DFT results

## ZrTi3As2 [I4mm]
r²SCAN+rVV10 results
mass per unit volume: 6.36 g/cm3
formation energy with respect to competing phases: 21 meV per atom
atomisation energy per atom: 5.50 eV per atom
electronic DOS g(EF): 0.50 per eV per atom

## LaPO₄ [P2₁/c, no. 14]
DD-r²SCANH with spin-orbit coupling results
computed energy gap: 9.21 eV
measured: band gap = 8.7 eV

## Y₂Sn₃Sb (yttrium tin antimonide) [Amm2, no. 38]
r²SCAN+rVV10 results
shear modulus μ: 42 GPa
elastic modulus: 104 GPa

## α-Ta2C [P-3m1]
r²SCAN results
ρph(300 K) along the best-conducting direction (r2SCAN): 11.96 micro-ohm cm

## melilite-type ZnSr₂Si₂O₇
r²SCAN results
lattice thermal conductivity κa at 300 K from r2SCAN BTE calculations: 2.49 W m-1 K-1
b-axis lattice thermal conductivity at 300 K from the Boltzmann transport equation with r2SCAN: 2.49 W m-1 K-1
κL along c at 300 K (r2SCAN-BTE): 2.03 W m-1 K-1
phonon mean-free-path at a normalised accumulated thermal conductivity of 0.5 at 300 K (Peierls–Boltzmann equation, r²SCAN): 35.3 nm
direction-averaged phonon thermal conductivity of the isotopically pure crystal at 300 K from the Boltzmann transport equation with r2SCAN: 2.35 W m-1 K-1
r2SCAN BTE 4ph share of heat-carrying phonon scattering at T = 300 K: 12.0 %

## FeZrF₆ (iron zirconium fluoride) [R-3, no. 148], (01-12) slab
r²SCAN results
surface energy: 0.35 J/m^2

## Ba₄VN₄ (barium vanadium nitride) [P-1, no. 2], temperature: 600, bands: hse06
Boltzmann transport with scattering in proportion to the density of states (r²SCAN's bands fitted to HSE06's, with spin-orbit coupling) results
undoped Seebeck coefficient at 600 K (scattering rate proportional to the DOS): -91 uV/K

## LaSbTe [P4/nmm, no. 129], gap: HSE06, wavelength: 365, period: 100, width: 30, height: 150
r²SCAN, with independent particles results
n (film, λ = 365 nm): 3.19
optical constant k of the film at 365 nm: 1.95

## Al₄Sb₃As(100) surface [P-43m, no. 215]
r²SCAN+rVV10 results
surface energy: 1.02 J/m^2

## Ca₃Al₂O₆ (calcium aluminum oxide) [I4/mmm, no. 139]
r²SCAN+rVV10 with independent particles and HSE06's gap, where absorption reaches 1 per μm results
remark: by direct transitions alone, 1.17 eV above the indirect gap
photon energy at α = 1 × 10⁴ cm⁻¹: 5.43 eV

## Ce₃Sn₇ intermetallic [Cmmm, no. 65]
r²SCAN results
maximum on-site magnetic moment: 0.98 μB
saturation magnetization: 0.00 T
absolute spin polarisation at the Fermi level: 0.00 %
lowest energy among non-FM spin configurations, referenced to FM: -9 meV per magnetic atom

## perovskite ScYO₃
PBE0 results
net magnetic moment μ: 0.00 μB/atom

## HfMn₂Ga₅ intermetallic [I4/mmm, no. 139]
r²SCAN+DMFT at 600 K with a fixed double counting results
change in resistivity ρ on lowering the assumed scattering rate from Γ to Γ/10: 3 %
DMFT-calculated S²/ρ in the PM phase at 600 K: 0.0 μW/(cm K²)
electronic contribution to the thermal conductivity at 600 K (DMFT): 9.4 W m-1 K-1

## Sr₃Zn₂Ga₃ intermetallic [Cmcm, no. 63]
r²SCAN, with independent particles results
optical constant k of the film at 365 nm: 2.67
n (film, λ = 365 nm): 1.91

## K₂GeSe₃ [P-1, no. 2]
r²SCAN results
ε_elec from r2SCAN: 4.17

## CaY₃ intermetallic [P-6m2, no. 187]
r²SCAN+rVV10 results
computed energy gap: 0.00 eV

## Ca₄ZnO₅ (calcium zinc oxide) [I4, no. 79]
a model fitted to full electron-phonon transport (PBEsol, on bands fitted to HSE06's) results
maximum n-type power factor (direction-averaged, from a model fitted to full matrix elements): 2.1 μW/(cm K²)

## Ti₅N₂ (titanium nitride) [C2/c, no. 15]
r²SCAN results
computed energy gap: 0.00 eV

## CuC₂N₃ [Cmcm, no. 63]
r²SCAN results
computed Kane parameter Ep for the transition across the lowest direct bandgap: 1.82 eV

## Ag₂HgSnTe₄ (silver mercury tin telluride) [I-4, no. 82], temperature: 300
r²SCAN+rVV10 results
r2SCAN BTE 4ph share of heat-carrying phonon scattering at T = 300 K: 35.8 %
phonon mean-free-path at a normalised accumulated thermal conductivity of 0.5 at 300 K (Peierls–Boltzmann equation, r²SCAN): 17.5 nm
isotope effect P = κ_pure/κ_nat − 1 on the lattice thermal conductivity at 300 K in vdW-corrected r2SCAN: 0.2 %

## AlInCu₂Se₃S [P1, no. 1]
r²SCAN results
largest eigenvalue of κ_lat (r2SCAN, phonon BTE, T = 300 K): 5.22 W m-1 K-1

## Li₂ZrCl₆ (lithium zirconium chloride) [P-31m, no. 162]
HSE06 results
computed Eg (direct): 4.90 eV

## Th₃C₂O(011) surface [Immm, no. 71]
r²SCAN+rVV10 results
surface energy: 1.38 J/m^2

## Hf₄NiAs (hafnium nickel arsenide) [I422, no. 97]
r²SCAN results
mass per unit volume: 12.74 g/cm3
formation energy with respect to competing phases: 31 meV per atom
atomisation energy per atom: 6.11 eV per atom
electronic DOS g(EF): 1.04 per eV per atom